[mTASK] (001) rock salt BrK surface, 13.1 Å film: ionization potential = 6.34 eV; vs measured: BrK (Fm-3m): ionisation energy 8.37 eV (photoelectric threshold)
[revTPSS] Al5As5InSb in #8, neutral arsenic-site vacancy (site 2 of 5), 36-atom cell, from the pure elements (remark: doubtful: it includes the strain energy of another functional's geometry): defect formation energy = 3.23 eV
[DFT-HSE06] CuPY in #187: density of states within about 0.2 eV of the Fermi energy = 0.369 states/eV per atom, average band velocity magnitude at EF = 5.382 10⁵ m/s
[DFT-r2SCAN] V8Ru in I4/mmm, (101) surface, 8.4 Å film: density of states within about 0.2 eV of the Fermi energy = 1.179 states/eV per atom
[r2SCAN+SOC] FeGe4Pt3Y2 in #115, palladium-on-platinum substitution (4-fold site), 1 in 12: ΔE_sub = 0.44 eV
[DFT-r2SCAN] Ni6P4Sc in #187: density of states within about 0.4 eV of the Fermi energy = 0.496 states/eV per atom
[DFT-PBEsol] Bi2Fe in #140: lowest optical phonon frequency at Γ (imaginary shown as negative) = -35.13 cm^-1
[r2SCAN+SOC] (10-10) B4W surface in #194, 7.6 Å film (remark: doubtful: it includes the strain energy of another functional's geometry): γ_surf = 2.95 J m-2
[DFT-r2SCAN] (001) MgO4Ru surface in #14, 10.0 Å film: work function Φ = 5.57 eV
[PET-MAD-S 1.6 (machine-learned potential)] Pd8AgTe2 in C2/m: K0 = 101 GPa
[DFT-HSE06] Pb2SO5 in C2/m: harmonic mean of the directional hole effective masses = 1.564 m_0
[DFT-r2SCAN] C2Nb2Ti in #15: density of states within about 0.2 eV of the Fermi energy = 0.583 states/eV per atom
[rVV10] NbSnS3Se in P3m1, Pb substituting for Sn (next to 6 S), 1 in 6: density of states within about 0.4 eV of the Fermi energy = 0.426 states/eV per atom
[DFT-PBEsol] Co2Ta in #227: maximum site-projected spin moment = 0.321 Bohr magnetons
[DFT-r2SCAN] CaLaAsSe in R3m, (11-20) surface, 10.7 Å film: γ_surf = 1.05 J m-2
[DFT-PBEsol] KNbO3 in #6, bismuth-on-niobium substitution, 1 in 6: a = 4.032 Å, b = 4.044 Å, cell parameter along the c axis = 4.008 Å, average of the 6 shortest interatomic distances from the doping site = 2.091 Å, ΔV_atom/V_atom = 2.016 %